First-principles data

reaction Ru(C2H5)Cp(CO)2* → RuCp(CO)2* + C2H5* on Ru(0001) precovered with 3.8 NH per nm², 1.59 nm² cell; RPBE//rev-vdW-DF2; apparent activation barrier, referenced to the gas-phase reactant: 1.06 eV; change in apparent activation energy relative to the clean surface, both measured from the gas phase: 0.76 eV
elementary step HCl* → Cl* + H* on C/Mo(110) (C precoverage 5.3 nm⁻²), 1.12 nm² cell; optB88-vdW//rev-vdW-DF2 (remark: the same calculation in rev-vdW-DF2 missed its lab check on clean surfaces' barriers; the layer has a lower arrangement that the search missed; any barrier to entering the layer is left out; the saddle is mainly another motion than the bond's breaking); apparent activation barrier, referenced to the gas-phase reactant: -0.35 eV